| Crystal | Space group | System | Functional | Remark | Result |
|---|---|---|---|---|---|
| trigonal Cd1 Hg2 S4 Zn1 | P3m1 | (11-20) slab, 8.1 Å thick layer | r2SCAN | - | ionization potential 6.09 eV |
| cubic Al1 Ni1 Ru1 Ti1 | F-43m | Mn_Ni, substituted fraction x = 1/8 | rev-vdW-DF2 | - | N(E) within ~0.4 eV of EF 0.594 states/eV per atom |
| cubic P4 Pa3 | I-43d | H_i^{0}, 28-atom supercell, Pa-rich conditions | MACE-MPA-0 (machine-learned potential) | - | defect formation energy 0.41 eV |
| monoclinic C8 Si5 Ti3 | Cm | Al_Si (site 5 of 5), substituted fraction x = 1/10 | MACE-MPA-0+D3(BJ) (machine-learned potential) | - | substitution energy 0.88 eV |
| tetragonal Au1 Ga1 Mg2 Sr1 | I4mm | Au_Ga^{0}, supercell of 25 atoms | HSE06 | - | N(E) within ~0.4 eV of EF 0.454 states/eV per atom |
| monoclinic Se4 Ta3 Te2 | Cm | - | HSE06+D3(BJ) | - | enthalpy of formation -0.76 eV/atom |
| GeRhTe3 | R-3 | - | rVV10 | doubtful: it relaxed to a cell whose proportions differ from the given one's by over 8%; without LO-TO splitting | top zone-centre optical mode 259 cm^-1 |
| hexagonal Ga5 In1 Sr5 | P-6m2 | - | HSE06 | - | N(E) within ~0.4 eV of EF 0.460 states/eV per atom |
| tetragonal B2 Mo2 V1 | P4/mbm | (101) slab, 8.2 Å thick layer | HSE06 | - | calculated E_gap 0.00 eV |
| Ru3CuAl4 | P4/mmm | neutral Ru vacancy (site 3 of 3), 32-atom cell, from the pure elements | HSE06 | doubtful: it includes the strain energy of another functional's geometry | defect formation energy 1.67 eV |
| CaNiGe | P4/nmm | In substituting for Ge, 1 in 8 | LDA | doubtful: it includes the strain energy of another functional's geometry | substitution energy 0.56 eV |
| monoclinic Ca2 La1 Mg9 | C2/m | Cu_Mg (site 3 of 3), substituted fraction x = 1/27 | r2SCAN | - | substitution energy 0.30 eV |
| rhombohedral Ca4 In3 | R-3 | V_Ca^{0} (next to 2 Ca and 6 In), supercell of 28 atoms | PBEsol | - | N(E) within ~0.4 eV of EF 0.577 states/eV per atom |
| monoclinic As2 Bi1 Sb1 | Pm | Ge_As (next to 2 Bi and 4 Sb), substituted fraction x = 1/16 | r2SCAN+SOC | doubtful: it includes the strain energy of another functional's geometry | substitution energy 0.41 eV |
| HfTaTi2Se8 | C2/m | sheet, 2 layers | r2SCAN+D3(BJ) | - | mean NN distance 2.575 Å; out-of-plane distance between the outermost atoms 9.315 Å; mean interlayer distance 6.160 Å |
| tetragonal As2 Cu1 Pt1 Sr1 | P4/nmm | As_i^{0}, supercell of 30 atoms | TM | - | N(E) within ~0.4 eV of EF 0.293 states/eV per atom |
| tetragonal Sr3 Y1 Zn4 | P4/mmm | - | HSE06 | doubtful: it includes the strain energy of another functional's geometry | enthalpy of formation -0.18 eV/atom |
| triclinic Ag1 Au2 Cu3 In8 | P1 | - | HSE06 | doubtful: it includes the strain energy of another functional's geometry | mixing energy relative to AuAg2In4 and AuCu2In4 in the C2/m structure 6.495 meV/atom |
| tetragonal Ga2 Pt1 Zr2 | P4/mbm | - | r2SCAN | - | calculated E_gap 0.00 eV |
| monoclinic Hf2 Ru1 Si2 | C2/m | (010) slab, 6.0 Å thick layer | optB88-vdW | - | calculated E_gap 0.00 eV |
| Y2NiIn | P4/mmm | (110) surface, 12.0 Å film | r2SCAN | - | surface energy σ 1.02 J m⁻² |
| orthorhombic F2 K1 N1 O1 | Pnma | (100) slab, 13.8 Å thick layer | r2SCAN | - | surface energy σ 0.25 J m⁻² |
| trigonal Bi2 S6 Sr1 | P-31m | - | PBEsol | - | enthalpy of formation -0.29 eV/atom |
| cubic Ag1 Ga1 In1 La1 | F-43m | (110) slab, 10.0 Å thick layer | PBEsol | - | surface energy σ 0.82 J m⁻² |